Computed values

Calculations on hexagonal GeNb3O6 (P63/mcm) with r2SCAN meta-GGA yield a plasma energy ħω_p of 2.10 eV, a root mean square (RMS) electron velocity on the Fermi surface of 2.92 ×10⁵ m/s, a ρ0λ product of 36.8 ×10⁻¹⁶ Ω m², a ħω_p,min of 0.33 eV, a largest principal value of ωp of 2.56 eV and a ρλ product along the best axis of 24.9 ×10⁻¹⁶ Ω m².